First-principles data

Fe4Pd5 in I4/mmm, Cr substituting for Fe, 1 in 12 / r²SCAN / DOS within ~0.4 eV of E_F: 0.700 states/eV per atom / spin polarization near the Fermi level: -46.95 % / net spin magnetisation per cell: 43.22 Bohr magnetons / maximum atom-resolved spin moment: 3.424 Bohr magnetons
SrIrNiZn in R3m, neutral Sr monovacancy, simulation box of 32 atoms / HSE06 / DOS within ~0.4 eV of E_F: 0.357 states/eV per atom
PtCoMn₄ in P2₁/m / LDA (remark: doubtful: the run may have ended in a false, metastable or unconverged electronic or spin state) / DOS within ~0.4 eV of E_F: 1.646 states/eV per atom / maximum atom-resolved spin moment: 0.000 Bohr magnetons
CuFeSb in R3̄m, Li-for-Cu substitution (6-fold site), 1 of 8 replaced / HSE06 / DOS within ~0.4 eV of E_F: 0.335 states/eV per atom / spin polarization near the Fermi level: -12.42 % / net spin magnetisation per cell: 21.18 Bohr magnetons / maximum atom-resolved spin moment: 2.899 Bohr magnetons